First-principles data

Q: What does r²SCAN+rVV10 give for Sn4La10O3 (space group I4/mmm)?
A: The elongation of the Wulff shape is 1, the flatness of the equilibrium crystal habit is 1.251, the percentage of total facet area from the dominant form in the equilibrium morphology is 30 %, the average surface energy of the equilibrium crystal shape is 0.94 J/m², the formation energy of a 5 nm nanoparticle is -1.422 eV atom⁻¹ and the sphericity of the equilibrium crystal shape is 0.93.

Task: estimate the r²SCAN result for Hf3O3N2 (space group Cmcm).
Answer: volumetric mass density 9.10 g/cm^3, ΔE vs. competing phases 25 meV/atom and cohesive energy Ec 7.61 eV atom⁻¹

Q: What does r²SCAN give for Nb12MnBi3O36 (1 0 -2) (space group P1)?
A: The specific surface energy is 0.66 J/m².

Task: estimate the DD-RSH-CAM with spin-orbit coupling result for Cd2HgY3Cs3Se9 (space group Cmcm).
Answer: theoretical band gap Eg 3.39 eV

Q: What does r²SCAN give for a dilute Cu solute in Ta2OsB2 (space group P4/mnc)?
A: The copper heat of solution is 0.81 eV, the solution energy of Cu at the solubility limit is 0.81 eV, the Cu solute misfit volume ΔV is -2.4 Å3 and the change in heat of solution ΔH_sol on going from the elemental reference to saturation is 0.00 eV.

Q: What does r²SCAN+rVV10 give for InGa7Sb8 (space group F-43m)?
A: The formation energy from the elements is -0.20 eV atom⁻¹.

Task: estimate the r²SCAN+U result for Cu3SiO4 (space group I-42m).
Answer: volume 11.1 Å^3/atom

Task: estimate the r²SCAN+rVV10 result for InBiTe2 (space group R3m).
Answer: formation energy from the elements -0.24 eV atom⁻¹

Task: estimate the r²SCAN result for SnSc3B (1 1 0) (space group Pm-3m).
Answer: work function 2.48 eV

Task: estimate the RPBE result for Al2CoTa3C (1 1 1) (space group Fd-3m).
Answer: RPBE adsorption energy of N -2.08 eV

Q: What does r²SCAN give for iron digermanide (space group I4/mcm)?
A: The mean E_vac for a set of vacancies is 1.29 eV.

Q: What does r²SCAN give for NbNi6Te2 (space group I-4m2)?
A: The volume is 15.7 Å^3/atom.